Calculated properties

According to r2SCAN, tetragonal Mg2Zr2Cd [I4/mmm] (fixed Mg2Zr2Zn cell) has a mean NN distance of 3.012 Å and a ⟨d⟩ from the Cd site to its 12 NNs of 3.080 Å. At the r2SCAN level, orthorhombic Sc2SiGe [Amm2] (strained +3.38% in shear between [010] and [001]) shows a mean NN distance of 2.639 Å, a shortest Ge–neighbor distance in the first coordination shell of 2.514 Å and a d_max from Ge to its first coordination shell of 3.023 Å. At the r2SCAN level, orthorhombic MgZn4Se4Te [Imm2] (fixed CdZn4Se4Te cell) shows a mean NN distance of 2.507 Å and a ⟨d⟩ from the Mg site to its 4 NNs of 2.664 Å. According to r2SCAN, MoSi2-type Au2Al [I4/mmm] (+1% biaxial strain in the (001) plane, other dimensions held) has a mean NN distance of 2.755 Å, a shortest Al–neighbor distance in the first coordination shell of 2.757 Å and a d_max from Al to its first coordination shell of 3.378 Å. At the r2SCAN level, tetragonal GaAlP2 [P-4m2] (strained +4.5% in shear between [100] and [001]) shows a mean NN distance of 2.344 Å, a shortest Ga–neighbor distance in the first coordination shell of 2.345 Å and a d_max from Ga to its first coordination shell of 2.391 Å. At the r2SCAN level, tetragonal Pt2Si (strained +5.4% in shear between [110] and [001]) shows a mean NN distance of 2.434 Å, a shortest Pt–neighbor distance in the first coordination shell of 2.434 Å and a d_max from Pt to its first coordination shell of 2.984 Å. At the r2SCAN level, Ga2BP3 [P3m1] (+2.4% uniaxial strain along [0001], other dimensions held) shows a mean NN distance of 2.179 Å, a shortest P–neighbor distance in the first coordination shell of 1.986 Å and a d_max from P to its first coordination shell of 2.396 Å. At the r2SCAN level, monoclinic BaAgAuF6 [C2] (strained +6.75% in shear between [001] and [010]) shows a mean NN distance of 2.092 Å, a shortest Ag–neighbor distance in the first coordination shell of 2.144 Å and a d_max from Ag to its first coordination shell of 2.409 Å. At the r2SCAN level, hexagonal VSe [P63/mmc] (under uniaxial strain of +2% in the [0001] direction, other dimensions fixed) (remark: not the ground state) shows a mean NN distance of 2.699 Å, a shortest Se–neighbor distance in the first coordination shell of 2.699 Å and a d_max from Se to its first coordination shell of 2.699 Å. According to r2SCAN, monoclinic Ba2V3O9 [P21] (under biaxial strain of +1% in the (001) plane, other dimensions fixed) has a mean NN distance of 1.836 Å, a shortest Ba–neighbor distance in the first coordination shell of 2.642 Å and a d_max from Ba to its first coordination shell of 3.201 Å. According to r2SCAN, rhombohedral LaZrN2 [R-3m] (fixed YZrN2 cell) has a mean NN distance of 2.300 Å and a ⟨d⟩ from the La site to its 6 NNs of 2.504 Å. According to HSE06, monoclinic Cs3Rb5Se4 [Pm] (fixed Cs3Rb5Te4 cell) has a mean NN distance of 3.542 Å and an average first-shell bond length around the Se site of 3.758 Å. At the r2SCAN level, tetragonal PbGeTe4 [I422] (under biaxial strain of +1% in the (001) plane, other dimensions fixed) shows a mean NN distance of 2.970 Å, a shortest Te–neighbor distance in the first coordination shell of 2.787 Å and a d_max from Te to its first coordination shell of 2.787 Å. According to r2SCAN, trigonal In5GaAs3Bi3 [P3m1] (fixed In5GaAs3Sb3 cell) has a mean NN distance of 2.669 Å and a ⟨d⟩ from the Bi site to its 4 NNs of 2.817 Å. At the HSE06 level, trigonal ZnSe [P3m1] (fixed ZnS cell) shows a mean NN distance of 2.349 Å and a ⟨d⟩ from the Se site to its 4 NNs of 2.349 Å. According to r2SCAN, tetragonal ScAu5 [P4/mmm] (fixed YAu5 cell) has a mean NN distance of 2.888 Å and a ⟨d⟩ from the Sc site to its 10 NNs of 2.952 Å. According to r2SCAN, rhombohedral Au2Ag3 [R-3m] (fixed Ni2Ag3 cell) has a mean NN distance of 2.726 Å and a ⟨d⟩ from the Au site to its 12 NNs of 2.753 Å. At the r2SCAN level, rhombohedral GaAl3N4 [R3m] (under biaxial strain of +2% in the (0001) plane, other dimensions fixed) shows a mean NN distance of 1.911 Å, a shortest Ga–neighbor distance in the first coordination shell of 1.955 Å and a d_max from Ga to its first coordination shell of 1.974 Å. At the HSE06 level, trigonal Mg5ZnS2Te4 [P3m1] (under biaxial strain of +2.4% in the (0001) plane, other dimensions fixed) shows a mean NN distance of 2.624 Å, a shortest S–neighbor distance in the first coordination shell of 2.361 Å and a d_max from S to its first coordination shell of 2.639 Å. According to r2SCAN, rhombohedral HfZn3Ga3 [R-3m] (fixed VZn3Ga3 cell) has a mean NN distance of 2.642 Å and a ⟨d⟩ from the Hf site to its 12 NNs of 2.680 Å. At the r2SCAN level, hexagonal VSi2 [P6222] (fixed HfSi2 cell) shows a mean NN distance of 2.671 Å and a ⟨d⟩ from the V site to its 10 NNs of 2.790 Å. According to r2SCAN, orthorhombic Hf5Mo [Cmmm] (fixed Ta5Mo cell) has a mean NN distance of 2.738 Å and a ⟨d⟩ from the Hf site to its 14 NNs of 3.043 Å. At the r2SCAN level, tetragonal ZnSnP2 [P-4m2] (under biaxial strain of +2% in the (001) plane, other dimensions fixed) shows a mean NN distance of 2.446 Å, a shortest P–neighbor distance in the first coordination shell of 2.410 Å and a d_max from P to its first coordination shell of 2.554 Å. At the r2SCAN level, WMo2Pt [P42/mmc] (on the lattice of TiMo2Pt) shows a mean NN distance of 2.568 Å and a ⟨d⟩ from the W site to its 14 NNs of 2.901 Å. According to r2SCAN, trigonal La2Au [P-3m1] (fixed La2Ir cell) has a mean NN distance of 3.071 Å and a ⟨d⟩ from the Au site to its 6 NNs of 3.071 Å. At the r2SCAN level, NiSn [P63/mmc] (+1.5% uniaxial strain along [0001], other dimensions held) shows a mean NN distance of 2.586 Å, a shortest Sn–neighbor distance in the first coordination shell of 2.613 Å and a d_max from Sn to its first coordination shell of 2.613 Å. According to r2SCAN, orthorhombic PbHgS2 [Pmc21] (fixed CdHgS2 cell) has a mean NN distance of 2.568 Å and a ⟨d⟩ from the Pb site to its 4 NNs of 2.890 Å. According to HSE06, Rb3TeH [Pm-3m] (on the lattice of K3TeH) has a mean NN distance of 2.902 Å and a ⟨d⟩ from the Rb site to its 2 NNs of 2.680 Å. At the r2SCAN level, D022 TaNi3 (under biaxial strain of +2.4% in the (100) plane, other dimensions fixed) shows a mean NN distance of 2.576 Å, a shortest Ni–neighbor distance in the first coordination shell of 2.576 Å and a d_max from Ni to its first coordination shell of 2.646 Å. At the PBEsol level, cubic perovskite CsYbCl3 [Pm-3m] (+2.4% uniaxial strain along [110], other dimensions held) (remark: doubtful) shows a mean NN distance of 2.878 Å, a shortest Cs–neighbor distance in the first coordination shell of 3.742 Å and a d_max from Cs to its first coordination shell of 3.832 Å. According to r2SCAN, delta-AuSn [P63/mmc] (ε_[11-20] = -0.5%, uniaxial) has a mean NN distance of 2.838 Å. According to r2SCAN, La3LuLi4O4 [I4mm] (on the lattice of La3LuAg4O4) has a mean NN distance of 2.458 Å and a ⟨d⟩ from the Li site to its 5 NNs of 2.966 Å.